Computed values

Task: estimate the ωB97M-V/SMD//B3LYP-D4 result for the aqueous oxidation of the Si-Si bond of Si(SiH3)2(OH)-SiH3 (a cluster model of silicon) by ClO⁻ (3 further explicit waters, etchant at 1 mol/L, multistep oxidation) (remark: this method missed its lab check).
Answer: gas-phase electronic part of the Gibbs energy barrier at 25 °C -94.6 kJ/mol, continuum solvation part of the Gibbs energy barrier at 25 °C 63.7 kJ/mol, zero-point part of the Gibbs energy barrier at 25 °C 13.4 kJ/mol, thermal enthalpy part of the Gibbs energy barrier at 25 °C -4.4 kJ/mol and entropic (-TΔS) part of the Gibbs energy barrier at 25 °C 66.6 kJ/mol

Q: What does PBEsol + Boltzmann transport give for MgCu4In (F-43m) (remark: the same calculation in r2SCAN missed its lab check)?
A: The phonon-limited resistivity at 295 K is 8.59 μΩ cm, the phonon-limited resistivity at 373 K is 11.0 μΩ cm and the phonon-limited resistivity at 673 K is 19.8 μΩ cm.

Task: estimate the r²SCAN result for a Ga atom (bonded to 4 O at 1.81 to 1.90 Å) in underdense amorphous InGaZnO₄ of density 4.75 g/cm³ (defect-free, quenched sample 2) (remark: such values missed their lab check; a learned potential made the glass).
Answer: quadrupole coupling C_Q of ⁷¹Ga 16.3 MHz and field-gradient asymmetry η 0.55

Q: What does ωB97M-V//ωB97X-D3(BJ) give for the GeF₃⁺ + Cl + 2e⁻ channel in electron ionization of gaseous GeF₃Cl (remark: not checked against measurements)?
A: The thermochemical threshold energy at 0 K is 14.08 eV.

Q: What does transition-state theory on HSE06-D3(BJ)//r2SCAN+rVV10 give for the etch step (*O)SiF3 + H2O(g) → *OH + SiF3(OH)(g) (H2O breaking the last Si-O back bond; once the site has reacted with 2 HF) on amorphous SiO2 with 4.1 OH per nm² (at a site where one Si atom starts bonded to F at 1.57, F at 1.57, F at 1.57, O at 1.59 Å, 1.45 nm² cell) (remark: r2SCAN+rVV10 missed its lab check on barriers; one patch of a glass that a learned potential made; one site of one small amorphous model; the surface is metastable, as it has a lower form)?
A: The log10 of the rate of crossing the barrier in s⁻¹ (from the gas at 1 Torr, per free site, 250 °C) is -5.6, the log10 of the rate of crossing the barrier in s⁻¹ (from the gas at 1 Torr, per free site, 600 °C) is -2.8, the log10 of the rate constant of crossing the barrier in s⁻¹ (from the adsorbed state, 25 °C) is -12.5, the log10 of the rate constant of crossing the barrier in s⁻¹ (from the adsorbed state, 250 °C) is -2.1 and the log10 of the rate constant of crossing the barrier in s⁻¹ (from the adsorbed state, 600 °C) is 3.4.

Q: What does rev-vdW-DF2 give for an ordered monolayer of the alcohol C12H26O (R-OH → RO* + H*, R = dodecyl, H* on a surface anion) on clean (0001) facet of α-phase Al₂O₃ (2.56 molecules per nm², 1 per cell) (remark: this kind of calculation missed its lab check)?
A: The monolayer thickness (from the uncoated surface's top atom to the molecules', not counting H) is 8.7 Å.

Task: estimate the rev-vdW-DF2//r2SCAN+rVV10 result for the reaction Ru(tmm)(CO)3 → Ru(tmm)(CO)2* + CO* (Ru(tmm)(CO)3 = tricarbonyl(trimethylenemethane)ruthenium) at a full inhibitor layer of acetylacetone (enol) (bound by Hacac → C5H7O2* + ½ H2; 3.3 per nm²), less one molecule per cell, on bare Mo(110) (1.54 nm² cell) (remark: not checked against measurements).
Answer: reaction energy (from the separated reactants to the adsorbed products) -0.94 eV

Task: estimate the optB88-vdW//rev-vdW-DF2 result for atomic Al on the Al/Ru-terminated RuAl(110) surface (1.01 nm² cell) (remark: not checked against measurements).
Answer: mean formation energy per adsorbate (11.8 per nm², against Al(s)) -0.77 eV and mean formation energy per adsorbate (15.8 per nm², against Al(s)) -0.59 eV

Q: What does ωB97M-V//ωB97X-D3(BJ) give for the gas-phase ion-pair formation e⁻ + GaMe2(nPr) → GaMe(nPr)⁺ + CH3⁻ + e⁻ (remark: not checked against measurements)?
A: The thermochemical threshold energy at 0 K is 8.91 eV.

Task: estimate the HSE result for N on O's site in a stack of amorphous HfO₂ between Ti₃AlC(001) electrodes (1.6 Å from the electrode's outer plane at interface 1, at a site bonded to 1 Al + 2 Hf, 7.2×10¹³ per cm²) (remark: one site in one model; run without spin; not checked against measurements).
Answer: formation energy at the electrode's Fermi level (against N2 molecules and O2 molecules) 2.87 eV

Q: What does ωB97M-V//ωB97X-D3(BJ) give for gaseous TeOBr⁻ (singlet, anion of: bromooxotellurium) (remark: a ground state's spin is unsure)?
A: The electronic energy of the triplet relative to the singlet is 0.07 eV.

Task: estimate the LDA result for the Ruddlesden–Popper (RP) compound Ba₃Ti₂O₇ (stress-free, space group Fmm2, the ideal Ruddlesden-Popper cell's axes a ≤ b) (remark: the same calculation in r2SCAN+rVV10 missed its lab check; functionals disagree on how polar it is; the cell is polar, so this may be a frozen ferroelectric's response).
Answer: soft-mode frequency along a 81 cm-1, soft-mode frequency along b 81 cm-1, soft-mode frequency along c 187 cm-1, soft-mode share of the ionic permittivity along a 0.58, soft-mode share of the ionic permittivity along b 0.58 and soft-mode share of the ionic permittivity along c 0.31